At the r2SCAN level, half-Heusler CuMgSn shows a modulus of elasticity in shear of 39 GPa and a Young's modulus of 100 GPa.
At the r2SCAN level, orthorhombic Cu3S2Se2V (Cmm2) shows a modulus of elasticity in shear of 26 GPa and a Young's modulus of 65 GPa.
At the r2SCAN level, cubic TiNi4Ga3 intermetallic (Im-3m) shows a modulus of elasticity in shear of 60 GPa and a Young's modulus of 161 GPa.
According to r2SCAN+U, rhombohedral CrMn2O6Sb (R3) has a modulus of elasticity in shear of 60 GPa and a Young's modulus of 160 GPa.
At the r2SCAN level, tetragonal silver beryllium tin sulfide Ag2BeSnS4 (I-42m) shows a modulus of elasticity in shear of 22 GPa and a Young's modulus of 60 GPa.
According to r2SCAN, rhombohedral bismuth molybdenum selenide BiMo6Se8 (R-3) has a modulus of elasticity in shear of 31 GPa and a Young's modulus of 82 GPa.
At the r2SCAN+U level, orthorhombic Li2NiO2 shows a modulus of elasticity in shear of 57 GPa and a Young's modulus of 146 GPa.
According to r2SCAN, orthorhombic magnesium osmium oxide MgOsO4 (Cmmm) has a modulus of elasticity in shear of 86 GPa and a Young's modulus of 221 GPa.
At the r2SCAN level, elpasolite-type F6H8InN2Na shows a modulus of elasticity in shear of 24 GPa and a Young's modulus of 62 GPa.
According to r2SCAN+rVV10, rhombohedral GeInSe (R-3m) has a modulus of elasticity in shear of 20 GPa and a Young's modulus of 51 GPa.
At the r2SCAN+rVV10 level, monoclinic lithium vanadium oxide LiVO3 (P2_1/c) shows a modulus of elasticity in shear of 25 GPa and a Young's modulus of 65 GPa.
At the r2SCAN level, KPrMo2O8 (C2/c) shows a modulus of elasticity in shear of 29 GPa and a Young's modulus of 77 GPa.
According to r2SCAN, Mg3Ta2Al18 (Fd-3m) has a modulus of elasticity in shear of 62 GPa and a Young's modulus of 153 GPa.
At the r2SCAN+rVV10 level, rhombohedral Sb3Sc4Se (R-3m) shows a modulus of elasticity in shear of 46 GPa and a Young's modulus of 115 GPa.
At the r2SCAN+rVV10 level, scheelite-type AgTcO4 (I41/a) shows a modulus of elasticity in shear of 17 GPa and a Young's modulus of 47 GPa.
According to r2SCAN+rVV10, K2HfF6 (C2/c) has a modulus of elasticity in shear of 25 GPa and a Young's modulus of 66 GPa.